Within r2SCAN with spin–orbit coupling, BeGe2O6Sr [No. 15] is found to have a r²SCAN energy gap with spin-orbit interaction of 3.87 eV.

Within r2SCAN with spin–orbit coupling, CsGa3(SeO3)2F6 [P63mc] is found to have a r²SCAN energy gap with spin-orbit interaction of 5.84 eV.